Simulation summary

When one F atom on free-standing graphene with a 55-77 Stone-Wales defect is calculated with HSE06-D3(BJ) on r²SCAN+rVV10 geometries (remark: barely checked against measurements), the adsorption energy E_ads at the most favourable site (referenced to the free atom, positive means bound) is 2.27 eV, the relative energy at the most stable site, ½ F2 reference is -1.52 eV and the energy of the most stable site referenced to the pristine-sheet adatom is -1.03 eV. When a suspended (10-11)-oriented film, 0.42 nm in thickness, of rhenium in P63/mmc, no. 194 (atomic layers: 4, termination: Re (both surfaces), as-cut outer layer spacing: 0.35 Å) is calculated with r2SCAN meta-GGA (remark: not checked against measurements), the E − E_bulk per atom at 0 K is 1.516 eV/atom and the energy relative to bulk, normalised to the nominal surface area (T = 0 K) is 3.48 J m-2. When solid Cr(C8H12BN)(CO)3 (C8H12BN has SMILES C1=CB2CCCCN2C=C1) (molecular solid, space group: P21/c, formula units per primitive cell: 4) is calculated with r²SCAN+rVV10//rev-vdW-DF2 (remark: the same calculation in rev-vdW-DF2 missed its lab check on differences between like compounds), the electronic sublimation energy (no vibrational corrections) is 124.4 kJ mol⁻¹ and the heat of sublimation at 298 K is 118.7 kJ mol⁻¹. When WO2Cl2 adsorbed on Si-terminated tetragonal WSi2(112) precovered with 14.5 Si per nm² (1.24 nm² cell) is calculated with rev-vdW-DF2 (remark: the surface itself rearranges; the search may have missed a lower arrangement of the layer), the shortest W–Si bond length between adsorbate and surface is 2.62 Å, the shortest O–Si bond length between adsorbate and surface is 1.70 Å, the longest tungsten-chlorine bond length in the adsorbate is 2.35 Å and the longest tungsten-oxygen bond length in the adsorbate is 1.87 Å.